First-principles data

Q: What does RPBE//r2SCAN+rVV10 give for the etch step (*N)2(*NH)TiF + HF(g) + H2O(g) → (*N)2TiF2···*NH2 + H2O(g) (HF adding across the Ti-N back bond (to *NH), with H2O as the proton's relay; Ti in place of the reacting Si atom) on β-Si3N4(0001) with 6.0 NH2 and 6.0 NH per nm² (1.50 nm² cell) (remark: r2SCAN+rVV10 missed its lab check on barriers; a lower path may exist)?
A: The activation energy E_a with respect to the adsorbed reactant state is 1.24 eV and the reverse activation barrier measured from an intermediate state is 0.83 eV.

Task: estimate the HSE06 at r2SCAN's lattice result for antisite P on the In sublattice next to antisite P on the In sublattice in indium phosphide (InP) (charge 0, C1 symmetry, local vibrational mode: the 2nd highest of 15 found about its light atoms) (remark: further local modes may be missing).
Answer: harmonic vibrational frequency (64-site supercell, single k-point) 413 cm-1

Task: estimate the DD-RSH-CAM result for Ar at an interstitial site in Aurivillius-phase Ta2Bi2SrO9 (Cmc21) (remark: the carriers may be the host's own; a lower state may be missing; the guest may have taken a host atom's site; this method missed its lab check).
Answer: highest thermodynamically stable charge state 2 e

Q: What does r2SCAN + transition-state theory with a kT/h prefactor give for the •Si≡Si3 defect near the HfO2/Si(001) interface (0.6 Å into the Si from interface 1, the upper (001) face of Si against HfO2, total charge -1, reaction: Si-H → H in one of that atom's back bonds) (remark: one path at one site in one model; a carrier stays in the bands, so the reacting atoms have another charge; the same calculation in HSE06 missed its lab check)?
A: The log10 of the ZPE-corrected forward rate constant in s⁻¹ at 125 °C is -4.4 and the log10 of the ZPE-corrected forward rate constant in s⁻¹ at 400 °C is 2.9.

Task: estimate the rev-vdW-DF2 result for the reaction chd* → cyclo[CH2CHCHCHCHCH]* + H* on Ir(111) precovered with 1.9 (MeCp) per nm² (1.61 nm² cell, chd: 1,3-cyclohexadiene) (remark: this method missed its lab check on clean surfaces' barriers).
Answer: barrier height from the adsorbed reactant to the transition state 0.64 eV

Task: estimate the r2SCAN+rVV10 result for tetragonal (P42/nmc) HfO2 with N on 1.56% of the anion sites and H on 1.56% of the anion sites (stress-free, Hf32O62NH cell) (remark: not checked against measurements).
Answer: direction-averaged optical permittivity 4.84

Q: What does RPBE//rev-vdW-DF2 give for decomposition of surface-bound Pt(cyclo-C(CH2)CHCHCHCH)(CH3)3 to adsorbed Pt(CH3)3 and adsorbed cyclo-C(CH2)CHCHCHCH on platinum (111) (remark: this method puts whole depositions too far uphill; an adsorbate's ring lies on the surface, and has nearly left its metal)?
A: The reaction energy with each species adsorbed separately is -1.54 eV.

Q: What does r2SCAN+rVV10 give for antipolar orthorhombic (Pbca) HfO2 co-doped with 6.25 cat.% Si and 6.25 cat.% Ce (stress-free, one quasi-random Hf28Si2Ce2O64 cell) (remark: not checked against measurements)?
A: The relative energy (polar Pca2_1 phase = 0) is 13.0 meV per formula unit.

Task: estimate the HISS result for H interstitial near the amorphous ZrO2/amorphous Al2O3 interface (1.9 Å into the amorphous ZrO2 from interface 2, bonded to 1 O at charge +1, bonded to 2 Zr at charge -1, Fermi level at the VBM of amorphous ZrO2, against H2 molecules) (remark: one site in one model; the H stays a proton, with its electrons on the stack's own atoms; not checked against measurements).
Answer: E_f (q = 0) 0.71 eV

Task: estimate the rev-vdW-DF2//r2SCAN+rVV10 result for the reaction O-SnMe3* + H2O → O-SnMe2(OH)* + CH4 (co-reactant's ligand exchange; following O-H* + SnMe4 → O-SnMe3* + CH4; the grafted Sn is bonded to one O of the surface) on hydroxylated wurtzite ZnO(0001) surface with a bridging OH density of 5.6 nm⁻² (1.08 nm² cell) (remark: not checked against measurements; the polar slab has an unscreened field).
Answer: pre-reaction adsorption energy, negative when bound -1.20 eV, ΔE_rxn from the separated reactants to the separated products -1.17 eV, overall reaction energy at the best site found, separated reactants to separated products -1.24 eV, ΔE_rxn from the separated reactants to the adsorbed products, prior to desorption -1.29 eV and desorption energy of the gaseous product 0.12 eV

Q: What does hybrid DFT (HSE06) give for Sc on Hf's site next to Si on Hf's site in HfO2 (Pca21) (charge -2, spin 1/2, about C1 symmetry, nucleus: Sc with 7 O at 2.13 to 2.35 Å, part of the defect, 3.25 Å from the atom with the most spin) (remark: transition-metal guests' couplings missed their lab check; the electron may be partly the host's own)?
A: The ⁴⁵Sc hyperfine tensor eigenvalue closest to zero is 4.73 MHz, the scandium-45 principal hyperfine parameter of second-largest magnitude is 5.36 MHz, the largest-magnitude principal value of the ⁴⁵Sc hyperfine tensor is 8.75 MHz and the ⁴⁵Sc hyperfine A_iso (core-polarization term) is -1.27 MHz.

Q: What does DFT (r2SCAN) give for a Ga dangling bond (backed by three N) near the interface of SiO2 on the polar faces of Al0.25Ga0.75N (0.6 Å into the Al0.25Ga0.75N from interface 1, the metal face, (0001), of Al0.25Ga0.75N against SiO2, total charge 0, reaction: among the atoms of Ga-H + H2O, a step that breaks Ga-H, Ga-O and O-H and forms Al-O, Ga-O and H-H) (remark: one path at one site in one model; may include a change elsewhere in the stack; not checked against measurements)?
A: The IS energy vs. isolated neutral passivated site + H2O(g) is -1.55 eV and the FS energy vs. lone neutral passivated center and H2O(g) is -0.62 eV.

Task: estimate the RPBE on rescaled r2SCAN geometries result for a free-standing 1.09 nm thick (112) film of niobium phosphide (NbP) (I41md) (10 atomic layers, unlike faces with the top one Nb-terminated, with 3.4 Cl atoms/nm² adsorbed in an ordered layer on the top face) (remark: functionals differ widely on its moments).
Answer: DOS at E_F per conductor atom 0.537 states/(eV atom)

Task: estimate the HSE06-D3(BJ)//r2SCAN+rVV10 with a ωB97M-V cluster correction result for the etch step (*Si)3SiCl + H2O(g) → (*Si)3Si(OH) + HCl(g) (H2O replacing Cl) on Si(111) with a single chlorine atom chemisorbed on each first-layer silicon atom (1.15 nm² cell) (remark: r2SCAN+rVV10 missed its lab check on barriers).
Answer: activation energy E_a with respect to the adsorbed reactant state 1.18 eV, transition-state energy relative to the separated reactants 1.08 eV, activation energy of the reverse reaction starting from the adsorbed products 1.17 eV and overall E_a (max. rise from any state to a later one, incl. desorption) 1.18 eV

Task: estimate the LAK on r2SCAN geometries result for an H atom (of a hydroxyl; nearest O at 0.989 and 1.67 Å; its O has In at 2.13 Å (which has 6 O), In at 2.29 Å (6 O), In at 2.31 Å (5 O)) at interstitial H (charge +1; as a hydroxyl; nearest metals In at 2.3 Å, In at 2.6 Å, In at 2.7 Å, In at 2.7 Å and Ga at 3.0 Å) in amorphous oxide of In and Ga in the atomic ratio 2:1 (remark: such values missed their lab check, which had only other elements; a learned potential made the glass).
Answer: ²H C_Q 0.214 MHz and quadrupole asymmetry parameter η 0.06

Task: estimate the B3LYP-D4/C-PCM result for the second transition state in the aqueous cleavage of the Si-O bond of Si((CH2)3NH2)(OH)2-OSiH3 (a cluster model of a low-k film or a silane's monolayer) by water (helped by H3PO4) (3 further explicit waters, etchant at 1 mol/L, associative path; at this point: Si-O breaks and H transfer).
Answer: Si(central)–O(leaving) bond length 1.975 Å and modulus of the imaginary frequency ω_i 602 cm-1